Computed values

| Formula | System | Method | Remark | Free-surface segregation energy of a solute from a substitutional site in bulk Rh to the Rh fracture surface (negative if bound) [eV] |
|---|---|---|---|---|
| Mg impurity at the coincidence-matched Rh(111)/bilayer-graphene heterointerface | solute density one per 0.81 nm², 13:16 coincidence cell, 13.9° rotation, graphene strained by -1.6% and -1.6% | r2SCAN+rVV10 | not checked against measurements; an idealized interface, with no sites tried inside the graphene; the host has moments that may be an artifact | -0.77 |
| Ta at the coincidence interface of Rh(111) with Ti-terminated TiN(111) | one solute atom per 1.00 nm², matched at 16:13 surface cells, rotated by 13.9°, TiN strained by -0.4% and -0.4% | r2SCAN | not checked against measurements; an idealized interface, with no sites tried inside the TiN; the conductor would break within itself first | -0.32 |